Calculated properties

HfTiSi2 (space group Pmmn) | MACE-MPA-0 (machine-learned potential) | ΔE_f -0.50 eV atom⁻¹
K4Na2Co2O5 (space group P42/mnm) | PBE+U | ΔE_f -1.37 eV atom⁻¹
In4SbP3 (space group P-43m) | PBE+D3(BJ) | ΔE_f -0.10 eV atom⁻¹
CdSnSe2 (space group No. 99) | r²SCAN (remark: doubtful: it includes the strain energy of another functional's geometry) | ΔE_f -0.29 eV atom⁻¹
AgBiO2 (space group R-3m) | GGA-PBE (remark: doubtful: it includes the strain energy of another functional's geometry) | ΔE_f -0.70 eV atom⁻¹
Lu6V6Cu16Al (space group No. 139) | GGA-PBE | ΔE_f -0.04 eV atom⁻¹
HfNbN2 (space group No. 187) | r²SCAN | ΔE_f -1.54 eV atom⁻¹
MgSn2ZnO4 (space group No. 99) | DFT-LDA (remark: doubtful: it includes the strain energy of another functional's geometry) | ΔE_f -1.52 eV atom⁻¹